Simulation summary

vdW-DF3-opt2 run on ZnSiTe3 in C222 finished: energy of formation = -0.07 eV per atom
r²SCAN+U run on CrLiMoO4 in #15 finished: energy of formation = -2.20 eV per atom